Task: estimate the DFT-r2SCAN result for orthorhombic SrCaMnS<sub>3</sub> (#62).
Answer: minimum Mn–S interatomic distance 2.38 Å, minimum Ca–S interatomic distance 2.80 Å and minimum Sr–S interatomic distance 3.01 Å